Simulation summary

Task: estimate the r²SCAN result for lanthanum replacing aluminum (La(Al)) in AlSb in No. 216 (charge-neutral defect, La relaxed from the lattice site to an interstitial-like position next to a vacancy) (remark: rough, as an atom is too loosely held to be harmonic).
Answer: minimum principal value of the onsite force-constant tensor Φ_ii of the lanthanum atom 1.8 eV/Å², on-site force constant of La along the intermediate principal axis 10.1 eV/Å² and on-site force constant of La along the stiffest direction 10.1 eV/Å²